{"compound": "SrPdSb", "space_group": "I4_1md", "system": "(100) slab, 9.0 Å slab", "method": "LDA", "work function Φ [eV]": 3.75}
{"compound": "CrB-type SrGe", "system": "(001) slab, 10.3 Å slab", "method": "vdW-DF3-opt2", "work function Φ [eV]": 3.18}
{"compound": "PuSi", "space_group": "Pnma", "system": "(001) surface, 8.4 Å film", "method": "r²SCAN", "work function Φ [eV]": 3.59}
{"compound": "V4Mo", "space_group": "R-3m", "system": "(0001) slab, 8.7 Å slab", "method": "vdW-DF2", "work function Φ [eV]": 3.46}
{"compound": "Zr6In2N", "space_group": "Fm-3m", "system": "(111) slab, 5.1 Å slab", "method": "r²SCAN", "work function Φ [eV]": 4.16}
{"compound": "kotulskite (PdTe)", "system": "(10-10) slab, 7.2 Å slab", "method": "PBEsol", "work function Φ [eV]": 4.76}
{"compound": "Ru5Pt2", "space_group": "Immm", "system": "(010) slab, 9.5 Å slab", "method": "PBEsol", "work function Φ [eV]": 5.17}
{"compound": "Ti2NbPd", "space_group": "P4/mmm", "system": "(110) surface, 6.7 Å film", "method": "r2SCAN+SOC", "work function Φ [eV]": 4.14}
{"compound": "NbSn", "space_group": "Cmcm", "system": "(001) slab, 4.4 Å slab", "method": "HSE06", "work function Φ [eV]": 4.10}
{"compound": "AuCuF6", "space_group": "P2_1/c", "system": "(010) slab, 8.3 Å slab", "method": "PBEsol", "work function Φ [eV]": 8.48}
{"compound": "RhPd5", "space_group": "Cmmm", "system": "(010) slab, 5.8 Å slab", "method": "rMS-RPBEl", "work function Φ [eV]": 4.83}
{"compound": "PtPdTe4", "system": "thin (110)-oriented layer, thickness t ≈ 12 Å (ordered-cell indices), Se substitution at the outermost Te sites", "method": "HSEsol", "work function Φ [eV]": 5.00}
{"compound": "PuPt2Si2", "space_group": "P4/nmm", "system": "(100) slab, 4.2 Å slab", "method": "PBEsol", "remark": "not the ground state", "work function Φ [eV]": 4.33}
{"compound": "PtAu", "space_group": "P4/nmm", "system": "(101) surface, 10.6 Å film", "method": "HSE06", "work function Φ [eV]": 5.29}
{"compound": "AuCrTe2", "space_group": "R-3m", "system": "(11-20) surface, 3.9 Å film", "method": "r2SCAN+rVV10", "work function Φ [eV]": 5.33}
{"compound": "La5Ga2", "space_group": "C2/c", "system": "(001) slab, 4.3 Å slab", "method": "PBEsol", "work function Φ [eV]": 2.89}